{"compound": "Fe2Pd8Sb (iron palladium antimonide)", "space_group": "C2/m", "system": "(100) face, 13.3 Å film", "method": "HSE03", "density of states within about 0.2 eV of the Fermi level [states/eV per atom]": 0.373, "spin polarisation near the Fermi level [%]": -28.39, "largest spin moment on one atom [μB]": 3.741}